Simulation summary

Within HSE06 with spin–orbit coupling, substitutional Sb on Si site 1 (1 Ge and 3 Si neighbors) in layer 4 of the a-Ni0.50(Si,Ge)0.50/Si0.5Ge0.5 interface (sample 4) is found to have a segregation energy from the bulk of -0.75 eV and a shift of the electron barrier of -0.780 eV.
Within r2SCAN (VASP, free layers: 2, layers: 4), O/Ag(111) (ε = -2%) is found to have a O adsorption energy at 1/4 ML of -0.53 eV and a change in work function at 1/4 ML of 1.26 eV.
substitutional Sn on Si site 3 of plane 3, with 4 Si nearest neighbors, in sample 4 of an amorphous Ni0.50Si0.50 contact to Si was studied in r2SCAN (VASP, relaxed, k points: 4, spin orbit: False), where its segregation energy from the bulk equals -0.06 eV, its shift of the electron barrier equals -0.03 eV and its volume added by the dopant equals 7.09 Å³.
Within CCSD(T) at the basis limit, the insertion GeH2 + H3Si–SiH2Cl → H3Si–GeH2–SiH2Cl is found to have an insertion barrier of -0.12 kJ/mol, a reaction energy of -184.65 kJ/mol and a singlet-triplet gap of the attacker of 112.28 kJ/mol.
substitutional Ga on Si site 3 of plane 2, with 4 Si nearest neighbors, in sample 1 of an amorphous Zr0.50Si0.50 contact to Si was studied in a tunnelling model on HSE06 with spin–orbit coupling, where its log10 of the contact resistivity in Ω cm² equals -9.01.
Within CCSD(T) at the basis limit, the insertion of SiH2 into H3Si-SiH2CH3 is found to have an insertion barrier of 8.90 kJ/mol, a reaction energy of -228.72 kJ/mol and a singlet-triplet gap of the attacker of 92.14 kJ/mol.
a W Σ3(112) grain boundary with C at interstitial site 1 (2-fold supercell) was studied in r2SCAN (our DFT code, on a learned potential's structure, mesh ang: 24, spin orbit: True), where its segregation energy per defect equals -1.78 eV.
Within DFT (r2SCAN), the W Σ9(114) GB with interstitial N at site 1 is found to have a segregation energy per defect of -2.32 eV, a boundary energy of 0.87 J/m² and an excess volume of 0.403 Å.
a Σ5(310) grain boundary in Cu with C in hole 1 and O for its roomy atom and its tight atom taken out was studied in DFT (r2SCAN), where its segregation energy per defect equals -0.9 eV and its excess volume equals 1.40 Å.
the Si(0)-Si(III)-O hop of C at the interface between (110)-oriented silicon and SiO2 (structural model G, entry 17, 2.33 Å Si-Si bond, 136° Si-O-Si angle) was studied in hybrid DFT (HSE06), where its formation energy relative to the atom in crystalline Si equals 0.66 eV.
a (21-30) grain boundary in Ru with O in hole 1 was studied in PET-MAD (a learned potential, grain ang: 18, relaxed ang: 12), where its segregation energy per defect equals -1.69 eV and its excess volume equals 0.369 Å.
Within r2SCAN (VASP, unrelaxed, k points: 3), P replacing Si in atomic layer 5 of the interface between amorphous Ti0.50(Si,Ge)0.50 and Si0.5Ge0.5 (site 3, coordinated to 4 Si, wide sample 4) is found to have a segregation energy from the bulk of -0.48 eV and a shift of the electron barrier of -0.339 eV.